First-principles data

| crystal | system | method | remark | ¹⁷O quadrupolar coupling constant C_Q [MHz] |
|---|---|---|---|---|
| a-InGaZnO₄ (low density, 4.75 g/cc) | O atom (bonded to 2 In and 1 Zn; 3.75 Å from the defect) at an O vacancy holding one H (charge +1; as H on metal; the missing O was bonded to 1 Ga and 3 Zn; nearest metals Ga at 1.7 Å, Zn at 2.0 Å, Zn at 2.3 Å, Zn at 2.6 Å and Ga at 3.8 Å) | HSE06 on r²SCAN geometries | such values missed their lab check; a learned potential made the glass | 5.09 |